{"compound": "amorphous InGaZnO4", "system": "O atom (bonded to 3 In and 1 Ga; 3.19 Å from the defect) at interstitial H (charge +1; as a hydroxyl; nearest metals Zn at 2.3 Å, Zn at 2.3 Å, Zn at 2.5 Å, In at 2.6 Å and Ga at 2.9 Å)", "method": "LAK on r2SCAN geometries", "remark": "such values missed their lab check; a learned potential made the glass", "C_Q(¹⁷O) [MHz]": 1.86}
{"compound": "amorphous Al2O3 with 7.2 OH per nm²", "system": "reaction [C2H3O2]* + Ru(tmm)(CO)3 → [C2H3O2]Ru(tmm)(CO)2* + CO (Ru(tmm)(CO)3 = tricarbonyl(trimethylenemethane)ruthenium) at a full inhibitor layer of acetic acid (bound by AcOH + OH* → C2H3O2* + H2O; 5.4 per nm²), 1.11 nm² cell", "method": "r2SCAN+rVV10", "remark": "not checked against measurements; an unconfirmed saddle; one patch of a glass that a learned potential made; the reference layer relaxed to a lower form; the slab has a lower form", "transition-state level, with the zero of energy at the separated reactants [eV]": 1.22, "barrier height measured from the adsorbed state [eV]": 1.77}
{"compound": "Al₇BN₈", "space_group": "#8", "system": "hafnium substituting for aluminum (Hf_{Al}), an ordered alloy, on the 4b site with 4 N neighbours at a mean 1.90 Å, in the growth that favours it most, with chemical potentials relative to the elements of -1.79 eV for Hf and -1.22 eV for Al", "method": "r2SCAN with HSE06 band edges", "remark": "the host itself is unstable; the chemical potentials are unsure; an unsure finite-size correction; not checked against measurements", "defect formation energy ΔHD,q (q = -4, EF = EV) [eV]": 22.70}
{"compound": "aluminum nitride (AlN)", "system": "silicon substituting for nitrogen (Si_{N}), charge +1, spin 1, about Cs symmetry, nucleus: Al with 3 N at 1.84 to 1.87 Å and 1 Si at 2.31 Å, 2.31 Å from the atom with the most spin, mean of 2 alike", "method": "DFT-HSE06", "remark": "the isotropic part lacks core polarization", "smallest-magnitude principal value of the ²⁷Al hyperfine tensor [MHz]": 25.0, "principal ²⁷Al hyperfine coupling of second-largest magnitude [MHz]": 25.6, "²⁷Al principal hyperfine constant Aii (largest in magnitude) [MHz]": 51.4}
{"compound": "gas-phase dissociative attachment (e + Ni(CO)₃ → CO + Ni(CO)₂⁻)", "method": "B2GP-PLYP-D3(BJ)//ωB97X-D3(BJ)", "remark": "not checked against measurements; the double hybrid and the other functionals disagree; spin-contaminated", "thermochemical threshold at 0 K [eV]": 3.02}
{"compound": "deposition of TaSi₂(s) from TaBr₅(g) and 9/4 Si₂H₆(g), releasing 5/2 SiBr₂(g) and 27/4 H₂(g)", "method": "CCSD(T) with measured sublimation enthalpies and rev-vdW-DF2's formation energy of the solid", "ΔH(298 K) of reaction [eV]": 1.12}
{"compound": "gaseous HfCl3(NMe2)", "system": "name: trichloro(dimethylamido)hafnium", "method": "PBE0-D3(BJ)//ωB97X-D3(BJ)", "remark": "not checked against measurements", "vertical ionization energy [eV]": 8.97, "first adiabatic ionization energy [eV]": 8.41, "EA_ad [eV]": 0.60, "vertical detachment energy (VDE) of the anion [eV]": 1.65}
{"compound": "dissociation of adsorbed RuO₃(OH) into adsorbed RuO₃ and OH on the Al-terminated RuAl(100) surface", "method": "harmonic transition-state theory on r2SCAN+rVV10//rev-vdW-DF2", "remark": "the same calculation in rev-vdW-DF2 missed its lab check on barriers", "log10 of the forward rate constant in s⁻¹ at 200 °C": 8.1, "log10 of the forward rate constant in s⁻¹ at 300 °C": 9.0, "log10 of the forward rate constant in s⁻¹ at 400 °C": 9.6, "log10(k_rev/s⁻¹) at 300 °C, per site at unit coverages": 11.6}
{"compound": "reaction SrO(g) + e⁻ → Sr⁺(g) + O⁻(g) + e⁻", "method": "PBE0-D3(BJ)//ωB97X-D3(BJ)", "remark": "not checked against measurements", "thermochemical threshold at 0 K [eV]": 8.48}
{"compound": "β-Si3N4(0001) with 6.0 NH2 and 6.0 NH per nm²", "system": "Si atom (in C4H12NSi; bonded to N and 2 C, and to N of the surface) of the adsorbed product of the step N-H* + SiMe2(NMe2)2 → N-SiMe2(NMe2)* + HNMe2, coverage 0.67 per nm²", "method": "PBEsol ΔSCF on r2SCAN+rVV10 geometries", "remark": "not checked against measurements; the product may have lower forms", "Si 2p3/2 core-electron binding energy shift (ΔCEBE) relative to Si attached to 2 N and 2 C in gaseous (Me2N)2SiMe2 [eV]": -1.12}
{"compound": "non-crystalline In-Ga oxide of metal composition In:Ga = 1:2", "system": "O atom (bonded to 2 In and 1 Ga; 2.65 Å from the defect) at an O vacancy holding one H (charge -1; as H on metal; the missing O was bonded to 4 In; nearest metals In at 2.0 Å, In at 2.1 Å, In at 2.2 Å, In at 2.8 Å and Ga at 3.3 Å)", "method": "HSE06 on r2SCAN geometries", "remark": "such values missed their lab check; a learned potential made the glass; metals trap two of the electrons, and in HSE06 such forms are almost never as stable as charge +1", "C_Q(¹⁷O) [MHz]": 5.04}
{"compound": "Si(100)-(2×1), with one F on each dimer atom", "system": "etch step (*Si)2SiF2 → the surface without it + SiF2(g) (SiF2 leaving; once the site has reacted with 1 F2), 1.18 nm² cell", "method": "rev-vdW-DF2//r2SCAN+rVV10", "remark": "not checked against measurements", "reaction energy with the products still adsorbed [eV]": 2.23}
{"compound": "lone C ad-atom on Ag(111)", "method": "r2SCAN+rVV10", "shortest distance to an Ag atom at the transition state of the lowest-barrier hop [Å]": 2.00, "transition-state height above the clean surface's topmost atom, for the lowest-barrier hop [Å]": 0.94, "Bader charge at the saddle point of the lowest-barrier hop [e]": -0.56, "abs(μ_spin) on the adatom (Hirshfeld, easiest-hop saddle) [Bohr magnetons]": 0.00}
{"compound": "antipolar Pbca phase of Hf₀.₅Zr₀.₅O₂ with Gd substituted on 6.25% of the cation sites and 1.56% of the O sites vacant for charge compensation", "system": "clamped to the polar phase's (001) plane at -2% biaxial strain, in its own lowest orientation, one quasi-random Hf15Zr15Gd2O63 cell", "method": "HSE06 on r2SCAN+rVV10 geometries", "remark": "not checked against measurements; 4f levels left out", "energy of the highest filled state with respect to the polar Pca2_1 film's, with the anions as the alignment reference [eV]": -0.13, "CBM position referenced to the CBM of the polar Pca21 film, using anion alignment [eV]": 0.03}
{"compound": "the reaction NbH3Cp2(g) + 8 SiH3Cl(g) → NbSi2(s) + 2 cyclo[CH(SiH3)CHCHCHCH](g) + 4 SiCl2(g) + 21/2 H2(g)", "method": "ωB97M-V with measured sublimation enthalpies and rev-vdW-DF2's formation energy of the solid", "remark": "this method missed its lab check", "ΔH(298 K) of reaction [eV]": 4.28}
{"compound": "wet-etch step in which aqueous HF cleaves the Si-H bond on silicon (modeled as the cluster Si(SiH₃)F₂-H)", "system": "3 further explicit waters, etchant at 1 mol/L, associative path", "method": "PBE0-D3(BJ)/SMD//B3LYP-D4", "remark": "this method missed its lab check", "reactant-complex free energy at 25 °C, referenced to the free reactants [kJ/mol]": 25.4, "Gibbs free energy of the first transition state (Si-F bond formation and H transfer) relative to the separated reactants at 25 °C [kJ/mol]": 25.0, "Gibbs energy of the addition intermediate at 25 °C measured from the isolated reactants [kJ/mol]": 15.1, "G(TS2) − G(separated reactants) for the Si–H bond-breaking and H-transfer step at 25 °C [kJ/mol]": 45.9, "Gibbs free energy of the product complex relative to the separated reactants at 25 °C [kJ/mol]": -64.0}
{"compound": "the gas-phase ion-pair formation e⁻ + WS → W⁺ + S⁻ + e⁻", "method": "r2SCAN-D4//ωB97X-D3(BJ)", "remark": "not checked against measurements; a ground state's spin is unsure", "thermochemical threshold at 0 K [eV]": 10.52}
{"compound": "Ni(CH₃CH(CH₃)NCHCHNC(CH₃)CH₃)* on Al/Ni-terminated NiAl(110)", "method": "rev-vdW-DF2", "remark": "this method missed its lab check", "formation energy relative to Ni(s), CH₄(g), NH₃(g) and H₂(g) [eV]": 7.29}
{"compound": "Au", "space_group": "#225", "system": "Au-site Y at the energy barrier top for 1/6[112̄] shear on (111)", "method": "PBEsol on r2SCAN geometries", "remark": "not checked against measurements", "ΔE_seg (site adjacent to the fault plane, nearest position, negative = segregation favored) [eV]": -0.074}
{"compound": "conversion of singlet octahedral [GaF₃(OH)(H₂O)₂]⁻ to singlet trigonal bipyramidal [GaF₃(OH)(H₂O)]⁻ in aqueous solution", "system": "balanced by liquid water", "method": "PBE0-D3(BJ)/SMD//B3LYP-D4 with no outer waters", "remark": "not checked against measurements", "ΔG° at 25 °C [kJ/mol]": -28.8}
{"compound": "non-crystalline Ga-Zn oxide of metal composition Ga:Zn = 1:2", "system": "metal with a share of the trapped electrons at interstitial H (charge -1; with two electrons trapped on metals)", "method": "r2SCAN ΔSCF", "remark": "not checked against measurements; a learned potential made the glass; without the cell's charged background, about 0.2 eV higher per unit of positive charge; some sites may ionize in a larger cell; some sites include a lasting rearrangement of the glass; most sites are probably less stable than at charge +1", "average Ga 2p chemical shift at 5 gallium sites from the mean gallium binding energy in the defect-free film [eV]": -0.91, "min. ΔBE(Ga 2p) (5 Ga sites, vs. mean Ga BE of the defect-free film) [eV]": -1.26, "Ga 2p core-level binding energy shift relative to the Ga average in the defect-free film (maximum over 5 sites where the atom is Ga) [eV]": -0.62, "average Zn 2p chemical shift at 9 zinc sites from the mean zinc binding energy in the defect-free film [eV]": -0.15, "min. ΔBE(Zn 2p) (9 Zn sites, vs. mean Zn BE of the defect-free film) [eV]": -0.43, "Zn 2p core-level binding energy shift relative to the Zn average in the defect-free film (maximum over 9 sites where the atom is Zn) [eV]": 0.26}
{"compound": "D019 MoIr₃", "system": "r2SCAN structure", "method": "r2SCAN + Boltzmann transport with a constant mean free path", "remark": "not checked against measurements", "orbital magnetoresistance with the field perpendicular to the current (three-axis average, field × mean free path = 100 T nm) [%]": 0.84, "orbital magnetoresistance with the field perpendicular to the current (three-axis average, field × mean free path = 1000 T nm) [%]": 29, "longitudinal Lorentz-force magnetoresistance Δρ/ρ0 (three-axis mean, B × mean free path = 100 T nm) [%]": 0.20, "longitudinal Lorentz-force magnetoresistance Δρ/ρ0 (three-axis mean, B × mean free path = 1000 T nm) [%]": 4.6}
{"compound": "gaseous TiCl2(NH3)", "system": "name: amminedichlorotitanium", "method": "CCSD(T)//ωB97X-D3(BJ)", "remark": "not checked against measurements; a ground state's spin is unsure", "EA_ad [eV]": 0.50, "vertical detachment energy (VDE) of the anion [eV]": 0.56}
{"compound": "polar Pca2₁ ZrO₂ with cation-site fractions of 3.12% Zn and 3.12% W", "system": "stress-free, one quasi-random Zr30ZnWO64 cell", "method": "r2SCAN+rVV10", "remark": "not checked against measurements", "cell length a [Å]": 5.267, "lattice parameter b [Å]": 5.052, "lattice parameter c [Å]": 5.077}